First-principles data

HSEsol predicts that an atomically thin sheet of ordered AlTe0.5S0.5 (remark: doubtful) has an electron affinity χ of 3.67 eV.
PBE predicts that a wurtzite SiC(10-10) slab (5.3 Å film, hydrogen-capped) has an electron affinity χ of 1.66 eV.
WC gives the (010) surface of Cu2InAlO4 (C2/m) (6.2 Å film) an electron affinity χ of 4.46 eV.
PBEsol+D3(BJ) gives a Ga3As2Bi(100) slab (I-4m2) (4.2 Å film) an electron affinity χ of 3.71 eV.
PBEsol predicts that a Ge2Sb2Te5(010) slab (Cm) (12.0 Å film) has an electron affinity χ of 4.16 eV.
BLYP gives a GeSi2(001) slab (C2/c) (16.2 Å film, hydrogen-capped) an electron affinity χ of 3.53 eV.
PBEsol gives the (010) surface of GaAlO3 (Cc) (11.2 Å film) an electron affinity χ of 4.13 eV.
LDA predicts that an ordered Ga0.5Al0.5P0.5Sb0.5(11-20) slab (R3m) (6.2 Å film) has an electron affinity χ of 5.10 eV.